Calculated properties

Hf5AgSn3 (#193), Ti_Hf (7-fold site), substituted fraction x = 1/20 by r²SCAN => unit-cell edge length a 8.612 Å, lattice constant c 5.854 Å, mean distance between the dopant and its 7 nearest neighbours 2.874 Å, ΔV/V (per-atom volumes) -0.564 %
VPtSSe3 (#8), two-dimensional (2D) nanosheet, 1-layer by rVV10 => max. atomic spin moment ms 1.056 μ_B
Pt2Te3 (#166), Ni_Pt (next to 6 Te), substituted fraction x = 1/16 by r²SCAN => DOS within ~0.4 eV of EF 0.341 states/eV per atom
BaMnZnSe3 (#63) by EV93 (remark: not the ground state) => max. atomic spin moment ms 4.396 μ_B
Sr2LaCoMnO7 (#107), N_O (next to 1 Co and 1 Mn), substituted fraction x = 1/28 by r²SCAN => DOS within ~0.4 eV of EF 0.144 states/eV per atom, spin polarisation near the Fermi level 21.15 %, max. atomic spin moment ms 3.013 μ_B
LaYCu2Si2 (P-3m1), (11-20) surface, 6.2 Å film by PBEsol (remark: doubtful: the cells may differ in a second way, such as a distortion that only some of them made, so their differences needn't come from the stated change) => surface energy 1.7 J/m2
Ni2Fe2Co2Pd (#6) by PBEsol => DOS within ~0.4 eV of EF 1.179 states/eV per atom, spin polarisation near the Fermi level -52.47 %, max. atomic spin moment ms 2.601 μ_B, mixing energy relative to Ni2Fe2Co3 and Ni2Fe2Pd3 in the R3m structure 29.68 meV atom⁻¹
ordered GeS0.5Te0.5 (#11), (100)-oriented surface, 5.8 Å slab by HSE06 (remark: doubtful: the cell's symmetry or starting geometry may have kept it from a lower structure) => surface energy 0.1 J/m2